DFT results

Compound & Space group & Case & Method & Remark & Result \\
\hline
Mn-Ga compound Mn3Ga4 & #166 & - & PBEsol+DMFT & - & largest long-lived d-shell local moment in the paramagnetic state 2.695 μB; maximum equal-time d-shell moment 3.055 μB \\
Co-Ga-Sn compound Co3Ga2Sn2 & #12 & - & r2SCAN & - & density of states within about 0.4 eV of the Fermi energy 0.434 states/eV per atom; spin polarization around the Fermi energy -11.73 %; largest local spin magnetic moment μ_spin 0.899 μB \\
V4O3F5 & #44 & substitutional Ti on the vanadium site (next to 3 F and 3 O), substitution level 1/12 & HSE06 & - & substitutional energy -1.0 eV \\
CrPSe4 & #2 & neutral Se vacancy (site 2 of 4), 36-site supercell, all Δμ = 0 relative to the elemental phases & LDA & doubtful: it includes the strain energy of another functional's geometry & ΔEf 0.7 eV \\
K2ThF6 & P-62m & Rb substituting for K, 1 in 12 & r2SCAN & - & a-axis length 6.587 Å; lattice parameter c 3.820 Å; average of the 9 shortest interatomic distances from the doping site 2.833 Å; relative change in mean atomic volume 0.855 % \\
francium telluride Fr2Te3 & #36 & - & HSE06 & - & formation energy from the elements -0.8 eV per atom \\
calcium cobalt platinum silicide Ca2CoPt3Si4 & #115 & neutral native Ca interstitial, supercell of 30 atoms & SOGGA & - & density of states within about 0.4 eV of the Fermi energy 0.456 states/eV per atom; spin polarization around the Fermi energy 0.13 %; largest local spin magnetic moment μ_spin 0.292 μB \\
alpha-AlAgO2 & - & substitutional Ni on the Al site, 14.3% Ni doping & r2SCAN-L & - & total magnetization of the cell 1 μB; largest local spin magnetic moment μ_spin 0.907 μB \\